Q: What does r2SCAN+rVV10 give for Cl4 I1 Na1 Pb2 (C2/m)?
A: The V/N is 27.6 Å^3/atom.

Task: estimate the r²SCAN result for La2Ni3Ga4Al (P-4m2).
Answer: V/N 18.0 Å^3/atom

Q: What does r2SCAN+U give for Ca1 Co1 O6 Te1 (Cc)?
A: The V/N is 12.2 Å^3/atom.

Task: estimate the r²SCAN result for ScPaV2O8 (I-4).
Answer: V/N 11.2 Å^3/atom

Task: estimate the r²SCAN result for Cr1 Pd1 (Pnma).
Answer: V/N 14.8 Å^3/atom

Task: estimate the r²SCAN result for Cr1 H2 Np1 O6 (P-1).
Answer: V/N 10.5 Å^3/atom

Task: estimate the r²SCAN result for Al1 B1 Ta2 (P6_3/mmc).
Answer: V/N 15.0 Å^3/atom

Q: What does r²SCAN give for LaPtSi (I41md)?
A: The V/N is 22.2 Å^3/atom.

Task: estimate the r²SCAN result for Ca1 Si6 Sr2 (P6/mmm).
Answer: V/N 21.9 Å^3/atom

Task: estimate the r²SCAN result for Cu4 Rh2 Sr1 (I4/mmm).
Answer: V/N 15.2 Å^3/atom

Q: What does r²SCAN give for Au4 Ga1 La2 Sn3 (P-4m2)?
A: The V/N is 23.5 Å^3/atom.

Task: estimate the r2SCAN+U result for Fe1 Li4 Ni1 O6 (C2).
Answer: V/N 8.0 Å^3/atom